compound; system; method; nearest Mo neighbor distance of the Ni solute [Å]; q_Bader of the Ni solute [e]; Voronoi volume of the Ni solute [Å³]
Ni solute at the Σ13 (431)/[-111] symmetrical tilt grain boundary of bcc Mo; most stable site, one solute atom per 1.01 nm²; r²SCAN; 2.43; -0.69; 14.8